Crystal & Symmetry & Theory & Volume [Å3/atom] \\
\hline
TiMnPt2 & I4/mmm & HSE12s & 15.2 \\